DFT results

Compound & Symmetry & Case & Functional & Result \\
\hline
Ga6P5As & P3m1 & - & HSE06@PBE & calculated widest band gap in the vicinity of the Fermi level 2.014 eV; calculated ε(lowest unoccupied) − ε(highest occupied) 2.014 eV \\
Na$_3$Cl$_2$Br & #139 & neutral $\mathrm{V_{Na}}$ defect (next to 4 Br and 2 Cl), 30-atom supercell & r2SCAN & average displacement of first-nearest-neighbor atoms away from the defect site -0.005 Å; greatest distance moved by any host atom 0.114 Å \\
Ta (tantalum) & #229 & neutral $\mathrm{O_{i}}$ defect, 32-atom supercell & optB86b-vdW & D(E) averaged from about 0.4 eV below to about 0.4 eV above E$_F$ 1.142 states/eV per atom \\
WVN$_2$ & #44 & - & PBEsol & compression modulus 386 GPa \\